DFT (PBEsol) predicts that orthorhombic Ti5Ga intermetallic (space group Cmmm) (remark: without LO-TO splitting) has a highest zone-center phonon frequency of 259 cm-1.
SevenNet-l3i5 (machine-learned potential) gives trigonal vanadium chromium phosphide (VCrP) (space group P-31m) (remark: doubtful: it relaxed to a cell whose proportions differ from the given one's by over 8%; without LO-TO splitting) a highest zone-center phonon frequency of 587 cm-1.
MACE-MPA-0 (machine-learned potential) gives IrAuS4 (space group P2/m) (remark: without LO-TO splitting) a highest zone-center phonon frequency of 348 cm-1.
GFN1-xTB (tight binding) gives M-carbon (C) (remark: without LO-TO splitting) a highest zone-center phonon frequency of 1404 cm-1. In the lab, C (diamond, Fd-3m) shows a highest zone-centre phonon of 1332 cm⁻¹ (single crystal, Raman).
PET-OMAD-S (machine-learned potential) predicts that orthorhombic LiTiNO (space group Pmmn) (remark: without LO-TO splitting) has a highest zone-center phonon frequency of 660 cm-1.
DFT (PBEsol) predicts that tetragonal FeCu intermetallic (space group P4/mmm) (remark: without LO-TO splitting) has a highest zone-center phonon frequency of 285 cm-1.
hybrid DFT (HSE06) gives tetragonal V2RhNi intermetallic (space group P4/mmm) (remark: without LO-TO splitting) a highest zone-center phonon frequency of 291 cm-1.
PET-OMAD-S (machine-learned potential) predicts that monoclinic Sn3Hg3Se2Te4 (space group C2/m) (C2/m-type order, 50% pairs of dissimilar atoms) (remark: without LO-TO splitting) has a highest zone-center phonon frequency of 134 cm-1.
PET-OMAD-S (machine-learned potential) gives tetragonal RuCuZn2 intermetallic (space group P4/mmm) (remark: without LO-TO splitting) a highest zone-center phonon frequency of 264 cm-1.
PET-OMat-S (machine-learned potential) gives Cu2MnCl4 (space group I-4) (remark: without LO-TO splitting) a highest zone-center phonon frequency of 268 cm-1.
MACE-MPA-0 (machine-learned potential) predicts that Cd8S5SeTe2 (space group P2/m) (remark: without LO-TO splitting) has a highest zone-center phonon frequency of 215 cm-1.
PET-OMat-S (machine-learned potential) gives rhombohedral In3Ga2P2Bi3 (space group R3m) (remark: without LO-TO splitting) a highest zone-center phonon frequency of 293 cm-1.